Simulation summary

| formula | symmetry | theory | result |
|---|---|---|---|
| BaSr3Zn4Sn19 | #161 | HSE06 hybrid DFT | computed band gap 0.6 eV |
| Zn2Pt3O8 | #160 | r2SCAN meta-GGA | electronic permittivity by r2SCAN 5.49 |
| Mg2Zr3N5 | #12 | r²SCAN+rVV10, from the optical spectrum | plasma energy of the free electrons 3.71 eV |
| Tl2PdAs4Se8 | #15 | r²SCAN+rVV10 | formation energy -0.2 eV/atom |